Calculated properties

Compound & Symmetry & Method & Result \\
\hline
Ag₂HgGeTe₂S₂ & Fmm2 & r²SCAN+rVV10 & small-sphere absorption in water over the 400–700 nm range 9.1 μm²/μm³; small-sphere absorption in water over the 700–1350 nm range 2.6 μm²/μm³ \\
Y4CuAg2Zn & R-3m & r2SCAN & G 33.0 GPa; Young's modulus 85.8 GPa; Poisson's ratio ν 0.30; crystal density 6.37 g cm⁻³; bulk modulus 71.1 GPa; universal anisotropy 0.12 \\
Nb₂Ni₉Al & P4/mmm & r2SCAN & interband imaginary permittivity ε″ at 0.5 eV 25; interband imaginary permittivity ε″ at 0.75 eV 34; interband imaginary permittivity ε″ at 1 eV 39; interband imaginary permittivity ε″ at 1.25 eV 51; interband imaginary permittivity ε″ at 1.5 eV 54; interband imaginary permittivity ε″ at 2 eV 39 \\
Ag25Bi3O18 & P-3 & r2SCAN & E_form -0.35 eV/atom \\
NpFe & Fd3̄m & r2SCAN & N(EF) with SOC 0.85 per eV per atom \\
BaPdSn₄ & Cmcm & r2SCAN & CIELAB lightness L* 85; a* value 2; b* coordinate in CIELAB colour space 2; metric chroma C*ab 3 \\
Zr10MnSb5 & I422 & r2SCAN & DOS at EF 0.68 per eV per atom \\
VCo₃Ni₄ & I4/mmm & r2SCAN & V 3d electron count per atom (filled states) 4.0; DOS-weighted average of E − EF over occupied V 3d states -2.84 eV; Co 3d electron count per atom (filled states) 7.7; DOS-weighted average of E − EF over occupied Co 3d states -2.90 eV; Ni 3d electron count per atom (filled states) 8.8; DOS-weighted average of E − EF over occupied Ni 3d states -2.49 eV \\
CsAcSeS & R3m & r²SCAN+rVV10 & Cs 5p electron count per atom (filled states) 5.9; Cs 5p-band center vs. VBM (occupied states) -7.72 eV; Ac 6d electron count per atom (filled states) 1.7; Ac 5f electron count per atom (filled states) 0.5; Ac 5f-band center vs. VBM (occupied states) -1.75 eV; Se 4p electron count per atom (filled states) 4.8 \\
C₃H₄BN₂Cl₃ & P1̄ & r²SCAN+rVV10 & C44 4.2 GPa; C55 7.0 GPa; C66 12.8 GPa; C14 -0.2 GPa; C15 5.1 GPa; C16 1.4 GPa \\
BaAlV₂O₈ & P3̄m1 & r2SCAN & spectral reflectance R(λ) at 450 nm 11 %; spectral reflectance R(λ) at 550 nm 10 %; spectral reflectance R(λ) at 633 nm 8 %; spectral reflectance R(λ) at 650 nm 8 % \\
Th₅Pb₄ & P6₃/mcm & r2SCAN & average imaginary part of the interband relative permittivity (800–2500 nm) 37 \\